## TlHBr (space group Immm)
r2SCAN+rVV10 shifted to the HSE06 gap results
direct-transition absorption onset at α = 1 × 10⁴ cm⁻¹: 3.52 eV
computed onset–gap separation (E_onset − E_gap): 0.37 eV
direct-transition absorption onset at α = 10 × 10⁴ cm⁻¹: 3.99 eV
direct contribution to the absorption coefficient at 589 nm: 0.00 per μm
maximum theoretical PV efficiency for a 0.5-micrometer-thick absorber (direct absorption only): 1.2 %

## C₁₆H₂₁NOTi (space group P1̄, triclinic)
r2SCAN+rVV10 shifted to the HSE06 gap results
direct-transition absorption onset at α = 1 × 10⁴ cm⁻¹: 3.62 eV
computed onset–gap separation (E_onset − E_gap): 0.08 eV
direct-transition absorption onset at α = 10 × 10⁴ cm⁻¹: 3.88 eV
direct contribution to the absorption coefficient at 589 nm: 0.00 per μm
maximum theoretical PV efficiency for a 0.5-micrometer-thick absorber (direct absorption only): 0.8 %

## Ca₂AgF₆ (space group P1̄, triclinic)
r2SCAN shifted to the HSE06 gap results
direct-transition absorption onset at α = 1 × 10⁴ cm⁻¹: 3.05 eV
computed onset–gap separation (E_onset − E_gap): 0.17 eV
direct-transition absorption onset at α = 10 × 10⁴ cm⁻¹: 4.72 eV
direct contribution to the absorption coefficient at 589 nm: 0.00 per μm
maximum theoretical PV efficiency for a 0.5-micrometer-thick absorber (direct absorption only): 3.0 %

## H₂S·2HF (space group P1, triclinic)
r2SCAN+rVV10 shifted to the HSE06 gap results
direct-transition absorption onset at α = 1 × 10⁴ cm⁻¹: 6.33 eV
computed onset–gap separation (E_onset − E_gap): 0.05 eV
direct-transition absorption onset at α = 10 × 10⁴ cm⁻¹: 7.65 eV
direct contribution to the absorption coefficient at 589 nm: 0.00 per μm
maximum theoretical PV efficiency for a 0.5-micrometer-thick absorber (direct absorption only): 0.0 %